First-principles data

Q: What does rev-vdW-DF2 give for C14H4Te12 (space group P21)?
A: The harmonic average of the effective mass of holes over crystal directions is 0.886 m₀.

Q: What does HSE06+D3 give for C4H8N2O2Se (space group P-1)?
A: The calculated E<sub>g</sub> (direct) is 3.519 eV and the harmonic average of the effective mass of holes over crystal directions is 3.959 m₀.

Task: estimate the PBEsol result for tetragonal Pd<sub>12</sub>AuSn<sub>3</sub> (space group #123) (-1% uniaxial strain along [001]).
Answer: near-Fermi-level density of states (DOS, window half-width ≈ 0.4 eV) 0.721 states/eV per atom, strain energy 0.466 meV/atom and uniaxial stress (tension positive) -0.893 GPa

Task: estimate the MVS result for trigonal BeCdHgSe<sub>3</sub> (space group #156) (+1% biaxial strain in the (0001) plane).
Answer: harmonic average of the effective mass of holes over crystal directions 0.375 m₀

Q: What does PBEsol give for Ag4Mg5Tl (space group P4/mmm) (+1.5% biaxial strain in the (001) plane) (remark: doubtful)?
A: The strain energy is 3.142 meV/atom.

Q: What does revPBE0 give for orthorhombic In<sub>2</sub>Al<sub>3</sub>As<sub>4</sub>Sb (space group #44) (on the lattice of Ga2Al3As4Sb)?
A: The calculated E<sub>g</sub> (direct) is 2.289 eV.

Q: What does r2SCAN give for rhombohedral In<sub>6</sub>Al<sub>2</sub>Sb<sub>3</sub>As<sub>5</sub> (space group #160) (at 2 GPa)?
A: The average volume per atom is 28.5 A^3/atom.

Q: What does HSE06 give for ZrPt7 (space group Fm-3m) (+3% uniaxial strain along [111])?
A: The calculated band gap is 0.00 eV.

Task: estimate the rMS-RPBEl result for tetragonal ZrPd<sub>2</sub>In<sub>5</sub> (space group #139) (remark: doubtful: it includes the strain energy of another functional's geometry).
Answer: ΔH<sub>f</sub> -0.42 eV/atom

Task: estimate the LDA result for monoclinic C<sub>2</sub>H<sub>12</sub>N<sub>12</sub>O<sub>4</sub> (space group #15).
Answer: conduction-band effective mass 7.18 m₀

Q: What does WC give for trigonal Li<sub>2</sub>ZrF<sub>6</sub> (space group #162)?
A: The G<sub>VRH</sub> is 38.66 GPa, the VRH Young's modulus is 95.42 GPa, the elastic constant C<sub>11</sub> is 100.8 GPa, the elastic constant C<sub>12</sub> is 28.84 GPa and the elastic constant C<sub>13</sub> is 42.81 GPa.

Task: estimate the r2SCAN result for tetragonal NbCo<sub>3</sub>Si<sub>2</sub> (space group #123).
Answer: near-Fermi-level density of states (DOS, window half-width ≈ 0.2 eV) 0.409 states/eV per atom, spin polarisation of the electronic states near the Fermi level 42.98 % and maximum spin magnetic moment on a single atom 0.660 Bohr magnetons